Formula & Symmetry & System & Functional & Strain energy per atom [meV atom⁻¹] & Stress along the uniaxial loading direction (positive for tension) [GPa] \\
\hline
t-HfO2 & - & ε_[001] = +4.5%, uniaxial & r2SCAN meta-GGA & 17.74 & 11.06 \\
Pt2P3N & P2_1, monoclinic & -4.5% [010] uniaxial strain, lateral dimensions fixed & GGA-PBEsol & 39.91 & -21.53 \\
AlN & R3m & +1.6% uniaxial strain along [0001] & PET-OMat-S (machine-learned potential) & 3.049 & 5.837 \\
half-Heusler TiCoSb & F-43m & -3% uniaxial strain along [110] & GGA-PBEsol & 9.532 & -6.150 \\